First-principles data

crystal, space group, case, theory, remark, result, measured
Cs2Na2Mg4As3P, "I4mm, #107", -, HSE12s, -, calculated smallest direct gap 1.511 eV, -
Ba2AuAs, "Fm-3m, #225", at the lattice parameters of Ba2AuSb, HISS+SOC, -, calculated smallest direct gap 1.344 eV, -
W2GaC, "P63/mmc, #194", 1.5 GPa, HSE06, -, lowest optical phonon at the zone centre (negative if imaginary) 60.98 cm⁻¹, -
Ti2NbN3, Immm, -, r²SCAN, -, "density of states within about 0.2 eV of the Fermi level 0.405 states/eV per atom; Drude plasma energy (mean over directions) 7.444 eV; resistivity times mean free path, ρλ (mean over directions) 6.498 10⁻¹⁶ Ω m²", -
CaAl2Se4, I422, -, optB88-vdW, doubtful, hole mass (harmonic mean over directions) 0.989 m_e, -
GaAl2P3, I-4m2, +2% biaxial strain in the (001) plane, PBEsol+D3(BJ), -, "energy relative to the unstrained cell 6.238 meV/atom; mean in-plane stress, positive in tension 2.448 GPa", -
TiNbVW, "F-43m, #216", "(001) plane strained biaxially by +1.5%, remaining dimensions unchanged", HSE06, without LO-TO splitting, highest zone-center phonon 216 cm-1, -
BaLaSi2, Cmcm, -, PBEsol, -, electron-phonon coupling constant λ 0.325; electrons' mean free path at 300 K 4.266 nm, -
CaNiGa6, P4/mmm, -, PBEsol, doubtful, lattice constant c 8.048 Å, -
RbLiO, "P4/nmm, #129", -, PBEsol, without LO-TO splitting, highest zone-center phonon 567 cm-1, -
full-Heusler Ba2AuSb, -, -, r²SCAN, -, shear modulus (Hill average) 18.21 GPa; Young's modulus (Hill average) 46.47 GPa; elastic constant C11 68.40 GPa; elastic constant C12 17.65 GPa; elastic constant C44 14.55 GPa, -
Tl2BiOF5, "I4mm, #107", -, LDA, -, volume 17.8 Å³/atom, -
RuRh2Pt, I-4m2, -, SevenNet-0 (machine-learned potential), -, lowest optical phonon at the zone centre (negative if imaginary) -108.6 cm⁻¹, -
Mg2Pd2Al, Immm, -, r2SCAN-L, -, density of states within about 0.2 eV of the Fermi level 0.381 states/eV per atom, -
GaAl6Sb3As4, C2/m, -, HSE06, -, calculated band gap 0.00 eV, -
LaTiC, "Pmmn, #59", at the lattice parameters of LaScC, r²SCAN, -, mean distance to the nearest neighbour 2.308 Å; mean distance from the Ti site to its 4 nearest neighbours 2.241 Å, -
CaRuCuSi2, I-4m2, -, SOGGA11, -, volume 17.3 Å³/atom, -
strontium dioxide, "C2/c, #15", 10 GPa, GLLB-SC, -, calculated smallest direct gap 5.946 eV, -
C, Fd-3m, -, HSE06, -, calculated band gap 5.31 eV, "band gap 5.45 eV (diamond, undoped)"
TiTaAl2, P2/m, -, HSE06, -, lowest optical phonon at the zone centre (negative if imaginary) 108.5 cm⁻¹, -
SrSc2In3, "P4/mmm, #123", at the lattice parameters of CaSc2In3, r²SCAN, -, mean distance to the nearest neighbour 3.100 Å; mean distance from the Sr site to its 14 nearest neighbours 3.524 Å, -
K4Na2PBi, "P-6m2, #187", -, r²SCAN, -, formation energy -0.45 eV/atom, -
LaScTa2O8, "C2, #5", -1% equibiaxial strain in (100), PBEsol, without LO-TO splitting, highest zone-center phonon 797 cm-1, -
Rb2PbCl6, P-3m1, on the lattice of Cs2PbCl6, PET-OMat-S (machine-learned potential), without LO-TO splitting, highest zone-center phonon 244 cm-1, -
BaSrMgB2O6, "Cm, #8", -, mTASK, -, calculated smallest direct gap 7.115 eV, -
KNaZn2Sb2, P-3m1, -, PBEsol, -, elastic constant C13 10.05 GPa; elastic constant C33 23.70 GPa; elastic constant C44 13.32 GPa; Poisson's ratio (Hill average) 0.210; longitudinal speed of sound in a polycrystal 3.577 km/s; transverse speed of sound in a polycrystal 2.167 km/s, -
CdZn3S2Se2, "Amm2, #38", -, r²SCAN, -, volume 22.5 Å³/atom, -
Co3IrGeSi3, R3, -, PET-OMat-S (machine-learned potential), -, formation energy -0.48 eV/atom, -
MoPt3, "Pmmm, #47", -, SG4, -, volume 14.9 Å³/atom, -
SiTeH2, Cm, -, r2SCAN+rVV10, doubtful: it relaxed to a cell whose proportions differ from the given one's by over 8%, lowest optical phonon at the zone centre (negative if imaginary) 92.73 cm⁻¹, -
Ti2TaNbCu8, "C2/m, #12", -, HSE06, -, calculated band gap 0.00 eV, -
Co4Pd, Immm, -, PBEsol, -, magnetic moment 1.42 μB/atom, -